Simulation summary

1. bare Mo(110), reaction [C5H7O2]* + Mo(C6H6)2 → [C5H7O2]Mo(C6H6)* + C6H6 at a full inhibitor layer of acetylacetone (enol) (bound by Hacac → C5H7O2* + ½ H2; 3.3 per nm²), 1.54 nm² cell, gas at 10 Pa: transition-state theory on optB88-vdW//r2SCAN+rVV10 (remark: not checked against measurements; a structure isn't fully relaxed; from a constrained structure, not a true saddle; the separated products may be too high; the true top may be higher; with estimated vibrations) log10 of the net turnover frequency in s⁻¹ at 150 °C, neglecting competing reactions -17.3, log10 of the net turnover frequency in s⁻¹ at 250 °C, neglecting competing reactions -13.4, log10 of the net turnover frequency in s⁻¹ at 350 °C, neglecting competing reactions -10.8
2. amorphous HfO2 with 6.7 OH per 100 Å² of surface, reaction C4H10N* + H* → BuNH2 at a full inhibitor layer of butylamine (bound by BuNH2 + OH* → C4H10N* + H2O; 4.2 per nm²), 1.19 nm² supercell: transition-state theory on HSE06-D3(BJ)//r2SCAN+rVV10 (remark: r2SCAN+rVV10 missed its lab check on layers' densities and losses; one patch of a glass that a learned potential made) log10 of the net turnover frequency in s⁻¹ at 150 °C, neglecting competing reactions 5.2, log10 of the net turnover frequency in s⁻¹ at 250 °C, neglecting competing reactions 6.7, log10 of the net turnover frequency in s⁻¹ at 350 °C, neglecting competing reactions 7.6, log10 of the net turnover frequency in s⁻¹ at 450 °C, neglecting competing reactions 8.3
3. clean W(110) surface, reaction MoOF4 → MoF4* + O* at a full inhibitor layer of bis(dimethylamino)dimethylsilane (bound by SiMe2(NMe2)2 → SiC4H12N* + C2H6N*; 1.3 per nm²), less one molecule per cell,, 1.48 nm² surface unit cell, gas-phase pressure of 10 Pa: transition-state theory on optB88-vdW//r2SCAN+rVV10 (remark: not checked against measurements; with estimated vibrations) log10 of the net turnover frequency in s⁻¹ at 250 °C, neglecting competing reactions 4.2, log10 of the net turnover frequency in s⁻¹ at 400 °C, neglecting competing reactions 4.2, log10 of the net turnover frequency in s⁻¹ at 550 °C, neglecting competing reactions 4.1
4. amorphous Al2O3 with 7.2 OH per nm², reaction CoCp(CO)2 → Co(CO)2* + C5H5* (CoCp(CO)2 = dicarbonyl(cyclopentadienyl)cobalt), 1.11 nm² cell, gas at 10 Pa: transition-state theory on optB88-vdW//r2SCAN+rVV10 (remark: r2SCAN+rVV10 missed its lab check on sticking probabilities; a higher saddle may lie on the way; includes a surface proton's move; one patch of a glass that a learned potential made; other bonds change too; the product can fall back, so it assumes a further step that takes 1 s; the product is barely a minimum; the saddle covers only part of the step; the slab has a lower form; with estimated vibrations) log10 of the net turnover frequency in s⁻¹ at 150 °C, neglecting competing reactions -28.4, log10 of the net turnover frequency in s⁻¹ at 250 °C, neglecting competing reactions -25.7, log10 of the net turnover frequency in s⁻¹ at 350 °C, neglecting competing reactions -23.8, log10 of the net turnover frequency in s⁻¹ at 450 °C, neglecting competing reactions -22.5
5. non-crystalline Si3N4 with 4.3 surface NH2 and 4.3 surface NH per square nanometer, reaction N-H* + Ru(dmpd)2 → N-Ru(dmpd)* + Hdmpd (Ru(dmpd)2 = bis(2,4-dimethylpentadienyl)ruthenium) at a full inhibitor layer of acetylacetone (enol) (bound by Hacac + NH2* → C5H7O2* + NH3; 3.4 per nm²), 1.16 nm² surface unit cell, gas-phase pressure of 10 Pa: transition-state theory on r2SCAN+rVV10 (remark: not checked against measurements; from a constrained structure, not a true saddle; its edge-sharing tetrahedra may be unusually reactive; one patch of a glass that a learned potential made; the final products' energy is unknown; the slab has a lower form; with estimated vibrations) log10 of the net turnover frequency in s⁻¹ at 150 °C, neglecting competing reactions -109.5, log10 of the net turnover frequency in s⁻¹ at 250 °C, neglecting competing reactions -89.0, log10 of the net turnover frequency in s⁻¹ at 350 °C, neglecting competing reactions -75.0
6. hydroxylated m-ZrO2(-111) with 4.5 × 10¹⁴ bridging OH/cm², reaction O-H* + Ru(EtCp)2 → O-Ru(EtCp)* + EtCpH (Ru(EtCp)2 = bis(ethylcyclopentadienyl)ruthenium) at a full inhibitor layer of butanal (bound by butanal + H* → C4H9O*; 3.0 per nm²), less one molecule per cell,, 1.33 nm² surface unit cell, gas-phase pressure of 10 Pa: transition-state theory on HSE06-D3(BJ)//r2SCAN+rVV10 (remark: not checked against measurements; an unconfirmed saddle; the separated products may be too high; with estimated vibrations) log10 of the net turnover frequency in s⁻¹ at 150 °C, neglecting competing reactions -19.7, log10 of the net turnover frequency in s⁻¹ at 250 °C, neglecting competing reactions -15.9, log10 of the net turnover frequency in s⁻¹ at 350 °C, neglecting competing reactions -13.6
7. clean Cu(111) surface, reaction Ru(EtCp)2 → C14H17Ru* + H* (by C-H scission; Ru(EtCp)2 = bis(ethylcyclopentadienyl)ruthenium) at a full inhibitor layer of butylamine (bound by BuNH2 → C4H10N* + ½ H2; 6.1 per nm²), less one molecule per cell,, 1.48 nm² surface unit cell, gas-phase pressure of 10 Pa: transition-state theory on optB88-vdW//r2SCAN+rVV10 (remark: not checked against measurements; an unconfirmed saddle; assumes that the H is carried off; with estimated vibrations) log10 of the net turnover frequency in s⁻¹ at 150 °C, neglecting competing reactions -16.5, log10 of the net turnover frequency in s⁻¹ at 250 °C, neglecting competing reactions -13.4, log10 of the net turnover frequency in s⁻¹ at 350 °C, neglecting competing reactions -11.3
8. bare Ru(0001), reaction Hf(NMe2)4 → C8H23HfN4* + H* (by C-H scission; Hf(NMe2)4 = tetrakis(dimethylamido)hafnium) at a full inhibitor layer of isopropanol (bound by iPrOH → C3H7O* + ½ H2; 3.8 per nm²), less one molecule per cell,, 1.57 nm² cell, gas at 10 Pa: transition-state theory on r2SCAN+rVV10 (remark: not checked against measurements; assumes that the H is carried off; no path to this product was searched; the inhibitors move aside, over an unknown barrier; with estimated vibrations) log10 of the net turnover frequency in s⁻¹ at 150 °C, neglecting competing reactions 0.4, log10 of the net turnover frequency in s⁻¹ at 250 °C, neglecting competing reactions -1.0, log10 of the net turnover frequency in s⁻¹ at 350 °C, neglecting competing reactions -1.9